First-principles data

At the r²SCAN+rVV10 level, P42/nmc-phase Hf0.5Zr0.5O2 whose cation sites are 3.12% Sr and whose O sites are 1.56% vacant, the vacancies compensating the dopant (epitaxially strained to the (111) plane of the polar phase at +1% biaxial strain, in its own lowest-energy orientation, single Zr16Hf15SrO63 SQS) (remark: this method missed its lab check) shows an energy relative to the polar Pca21 film of 32.9 meV per formula unit. At the HSE06 on r²SCAN+rVV10 geometries level, P42/nmc-phase ZrO2 whose cation sites are 6.25% La and whose O sites are 1.56% vacant, the vacancies compensating the dopant (epitaxially strained to the (001) plane of the polar phase at 0% biaxial strain, in its own lowest-energy orientation, single Zr30La2O63 SQS) (remark: the same calculation in r2SCAN+rVV10 missed its lab check) shows an energy relative to the polar Pca21 film of 8.9 meV per formula unit. According to LDA, Y,Ta co-doped antipolar orthorhombic Pbca HfO2 with 6.25% Y and 6.25% Ta on the cation sites (epitaxially strained to the (001) plane of the polar phase at +2% biaxial strain, in its own lowest-energy orientation, single Hf28Y2Ta2O64 SQS) (remark: not checked against measurements) has an energy relative to the polar Pca21 film of -26.0 meV per formula unit. At the r²SCAN level, Gd:HfO2 in the antipolar Pbca phase, 6.25 cation% Gd, with compensating V_O on 1.56% of O sites (epitaxially strained to the (001) plane of the polar phase at -1% biaxial strain, in its own lowest-energy orientation, single Hf30Gd2O63 SQS) (remark: not checked against measurements) shows an energy relative to the polar Pca21 film of -17.1 meV per formula unit. At the r²SCAN+rVV10 level, non-polar orthorhombic (Pbcn) HfO2 with Ce on 12.5% of the cation sites (clamped to the polar phase's (001) plane at -2% biaxial strain, in its own lowest orientation, one quasi-random Hf28Ce4O64 cell) (remark: not checked against measurements) shows an energy relative to the polar Pca21 film of 28.5 meV per formula unit. According to LDA, antipolar orthorhombic (Pbca) Hf0.5Zr0.5O2 with Y on 12.5% of the cation sites and compensating vacancies on 3.12% of the O sites (clamped to the polar phase's (001) plane at 0% biaxial strain, in its own lowest orientation, one quasi-random Hf14Zr14Y4O62 cell) (remark: not checked against measurements) has an energy relative to the polar Pca21 film of 0.7 meV per formula unit. According to LDA, O-deficient, La-doped monoclinic HfO2 (P21/c), 6.25% of cation sites holding La and 1.56% of O sites empty for charge neutrality (epitaxially strained to the (001) plane of the polar phase at 0% biaxial strain, in its own lowest-energy orientation, single Hf30La2O63 SQS) (remark: not checked against measurements) has an energy relative to the polar Pca21 film of -17.3 meV per formula unit. According to r²SCAN+rVV10, Pca2₁ Hf0.5Zr0.5O2 with an uncompensated oxygen-vacancy concentration of 3.12% of the O sublattice (epitaxially strained to the (001) plane of the polar phase at -2% biaxial strain, in its own lowest-energy orientation, single Hf16Zr16O62 SQS) (remark: not checked against measurements) has an energy relative to the polar Pca21 film of -20.5 meV per formula unit.